First-principles data

orthorhombic YNiSi$_{2}$ in Cmcm
functional: r²SCAN+rVV10
E$_{f}$: -0.89 eV per atom

PtMo2O8 in P-3
functional: HSE06
E$_{f}$: -1.45 eV per atom

SiSe2 in Fdd2
functional: r²SCAN+rVV10
E$_{f}$: -0.49 eV per atom
lab value: SiSe2 (phase not stated): formation enthalpy -177.6 kJ/mol, or -0.6136 eV/atom (single crystal, 298.15 K, fluorine combustion calorimetry)

Ti4WGe3 in I4/mcm
functional: r²SCAN
E$_{f}$: -0.62 eV per atom

orthorhombic Ba$_{3}$SnTe$_{4}$ in Cmm2
functional: HSE06
E$_{f}$: -1.56 eV per atom

La3ScNi3Pt in Pmm2
functional: r²SCAN
E$_{f}$: -0.52 eV per atom

trigonal Sc$_{4}$Ta$_{2}$C$_{4}$O in P-3m1
functional: r²SCAN
E$_{f}$: -1.30 eV per atom

Ti5Re23Cu in Cm, no spin
functional: r²SCAN
E$_{f}$: -0.22 eV per atom

triclinic Na$_{2}$Al$_{2}$Si$_{2}$Te$_{2}$Se$_{5}$S in P1
functional: r²SCAN+rVV10
E$_{f}$: -0.84 eV per atom

half-Heusler ScAuPb
functional: r²SCANh
E$_{f}$: -0.69 eV per atom

Zr4Mn3Fe3Si2 in P-6m2
functional: r²SCAN
E$_{f}$: -0.42 eV per atom

orthorhombic RaAg$_{2}$GeS$_{4}$ in I222
functional: r²SCAN
E$_{f}$: -0.91 eV per atom

rhombohedral Co$_{5}$Ga$_{2}$Ge$_{2}$ in R-3m
functional: r²SCAN
E$_{f}$: -0.03 eV per atom

Th3Rh3Sb4 in I-43d
functional: r²SCAN
E$_{f}$: -1.07 eV per atom

tetragonal Ta$_{9}$S in P4/mmm
functional: r²SCAN+rVV10
E$_{f}$: -0.20 eV per atom

trigonal Ta$_{9}$S$_{16}$ in P-3m1
functional: r²SCAN+rVV10
E$_{f}$: -1.25 eV per atom